First-principles data

| compound | case | functional | remark | result |
|---|---|---|---|---|
| amorphous HfO$_2$ with 6.7 OH/nm² | tetrakis(ethylmethylamido)hafnium adsorbed, lateral cell area: 1.19 nm² | transition-state theory on r2SCAN+rVV10 | not checked against measurements; crowded by its periodic images; includes a rearrangement of the surface; one patch of a glass that a learned potential made | Arrhenius parameter E$_a$ of molecular desorption at 250 °C 2.09 eV; base-10 logarithm of the Arrhenius A factor for non-dissociative desorption in s⁻¹ at 250 °C 23.3; log10 k$_{des}$ (k$_{des}$ in s⁻¹) for desorption of the intact molecule at 150 °C -1.6; log10 k$_{des}$ (k$_{des}$ in s⁻¹) for desorption of the intact molecule at 250 °C 3.2; log10 k$_{des}$ (k$_{des}$ in s⁻¹) for desorption of the intact molecule at 350 °C 6.4; log10 k$_{des}$ (k$_{des}$ in s⁻¹) for desorption of the intact molecule at 450 °C 8.7 |
| W(110) (clean surface) | tetrakis(dimethylamido)hafnium adsorbed on a full inhibitor layer of tris(dimethylamino)(methyl)silane (bound by SiMe(NMe2)3 → SiC5H15N2* + C2H6N*; 1.3 per nm²), lateral cell area: 1.48 nm² | transition-state theory on optB88-vdW//r2SCAN+rVV10 | not checked against measurements; the inhibitors move aside, over an unknown barrier; with estimated vibrations | Arrhenius parameter E$_a$ of molecular desorption at 250 °C 0.97 eV; log10 k$_{des}$ (k$_{des}$ in s⁻¹) for desorption of the intact molecule at 150 °C 7.5; log10 k$_{des}$ (k$_{des}$ in s⁻¹) for desorption of the intact molecule at 250 °C 9.8; log10 k$_{des}$ (k$_{des}$ in s⁻¹) for desorption of the intact molecule at 350 °C 11.3 |
| Ru(10$\bar{1}$0) (clean surface) | MoOCl4 adsorbed, lateral cell area: 0.92 nm² | transition-state theory on rev-vdW-DF2//r2SCAN+rVV10 | this method missed its lab check on desorption; a bond of the adsorbed molecule is much longer than in the gas; its electronic state is in doubt; r2SCAN+rVV10's magnetism here may be an artefact | Arrhenius parameter E$_a$ of molecular desorption at 250 °C 5.76 eV; log10 k$_{des}$ (k$_{des}$ in s⁻¹) for desorption of the intact molecule at 150 °C -50.4; log10 k$_{des}$ (k$_{des}$ in s⁻¹) for desorption of the intact molecule at 250 °C -37.3; log10 k$_{des}$ (k$_{des}$ in s⁻¹) for desorption of the intact molecule at 350 °C -28.4; log10 k$_{des}$ (k$_{des}$ in s⁻¹) for desorption of the intact molecule at 450 °C -22.0 |